When rock-salt SrTe [Fm-3m] is calculated with HSE06 hybrid DFT, the formation energy from the elements is -1.96 eV per atom.

Experimentally, BaTe (Fm-3m) has a formation enthalpy of -64.4 kcal/mol (298 K). We ran r2SCAN+rVV10 on B1 barium monotelluride and found that its formation energy from the elements is -2.11 eV per atom.

When hexagonal AsPdSr [P63/mmc, hexagonal] is calculated with r2SCAN meta-GGA, the formation energy from the elements is -1.07 eV per atom.

We ran r2SCAN+rVV10 on Na3Cl [P4/mmm] and found that its formation energy from the elements is -0.93 eV per atom.